Simulation summary

formula	system	theory	remark	result
gaseous BCl3(NH3)	name: amminetrichloroboron	CCSD(T)//ωB97X-D3(BJ)	not checked against measurements	vertical ionization energy 10.66 eV; adiabatic ionization potential 10.15 eV
gaseous MoCl5(NHMe2)	name: pentachloro(dimethylamine)molybdenum	B2GP-PLYP-D3(BJ)//ωB97X-D3(BJ)	not checked against measurements	vertical ionization energy 8.18 eV; EA (vertical) 3.26 eV; electron affinity (adiabatic) 3.66 eV; E(neutral) − E(anion) at the anion's equilibrium geometry 3.79 eV
gaseous CF3CH2CHF2	name: 1,1,1,3,3-pentafluoropropane	r2SCAN-D4//ωB97X-D3(BJ)	this method's mean absolute error is over its lab check's limit	vertical ionization energy 12.18 eV
gaseous SnMeCl	name: chloro(methyl)tin	PBE0-D3(BJ)//ωB97X-D3(BJ)	not checked against measurements	vertical ionization energy 8.70 eV; adiabatic ionization potential 8.43 eV; EA (vertical) 1.05 eV; electron affinity (adiabatic) 1.21 eV; E(neutral) − E(anion) at the anion's equilibrium geometry 1.29 eV
gaseous Se(SiH3)2	name: bis(silyl)selenium	r2SCAN-D4//ωB97X-D3(BJ)	not checked against measurements	vertical ionization energy 9.06 eV; adiabatic ionization potential 8.75 eV
gaseous IO	name: iodine monoxide	r2SCAN-D4//ωB97X-D3(BJ)	not checked against measurements	vertical ionization energy 9.64 eV; EA (vertical) 2.11 eV; electron affinity (adiabatic) 2.17 eV; E(neutral) − E(anion) at the anion's equilibrium geometry 2.19 eV
gaseous RuCl3	name: ruthenium trichloride	ωB97M-V//ωB97X-D3(BJ)	not checked against measurements	vertical ionization energy 9.90 eV; adiabatic ionization potential 9.70 eV; EA (vertical) 3.07 eV; electron affinity (adiabatic) 3.87 eV; E(neutral) − E(anion) at the anion's equilibrium geometry 4.41 eV
gaseous Fe(CO)4(OH2)	name: aquatetracarbonyliron	ωB97M-V//ωB97X-D3(BJ)	not checked against measurements; the double hybrid and the other functionals disagree	vertical ionization energy 7.43 eV; adiabatic ionization potential 6.44 eV; EA (vertical) 0.45 eV; adiabatic electron affinity (anion is a weakly bound complex of fragments) 1.88 eV